Calculated properties

ThRu<sub>2</sub> (#227) / DFT-r2SCAN / density ρ: 12.94 g cm⁻³ / E<sub>compound</sub> − E<sub>competing</sub> phases: 60 meV per atom / atomisation energy per atom: 6.48 eV atom⁻¹
KCd<sub>2</sub>SbSe<sub>4</sub> (#5) / r2SCAN+rVV10 / density ρ: 5.24 g cm⁻³ / atomisation energy per atom: 2.81 eV atom⁻¹
NaTl<sub>3</sub> (#221) / DFT-r2SCAN / density ρ: 9.44 g cm⁻³ / E<sub>compound</sub> − E<sub>competing</sub> phases: 8 meV per atom / atomisation energy per atom: 1.92 eV atom⁻¹ / Fermi-level density of states: 0.56 per eV per atom
LaRh<sub>6</sub>Si<sub>4</sub> (#187) / DFT-r2SCAN / density ρ: 8.89 g cm⁻³ / E<sub>compound</sub> − E<sub>competing</sub> phases: -26 meV per atom / atomisation energy per atom: 6.05 eV atom⁻¹ / Fermi-level density of states: 0.31 per eV per atom
Sc2MoReC4 (P-6m2) / DFT-PBEsol / density ρ: 8.18 g cm⁻³ / Fermi-level density of states: 0.45 per eV per atom
312 MAX phase Ti<sub>3</sub>GeC<sub>2</sub> / DFT-r2SCAN / density ρ: 5.42 g cm⁻³ / E<sub>compound</sub> − E<sub>competing</sub> phases: -9 meV per atom / atomisation energy per atom: 6.48 eV atom⁻¹ / Fermi-level density of states: 0.33 per eV per atom [experiment: density 5.55 g/cm³]
Tl<sub>2</sub>MgZrS<sub>4</sub> (#15) / DFT-r2SCAN / density ρ: 5.80 g cm⁻³ / atomisation energy per atom: 4.21 eV atom⁻¹
Sr3Sc2O5I2 (I4/mmm) / r2SCAN+rVV10 / density ρ: 4.85 g cm⁻³ / E<sub>compound</sub> − E<sub>competing</sub> phases: 4 meV per atom / atomisation energy per atom: 5.79 eV atom⁻¹